{"compound": "K₅Co₂Fe₃O₁₀", "space_group": "I-42d, no. 122", "method": "r²SCAN+U", "theoretical band gap [eV]": 1.49}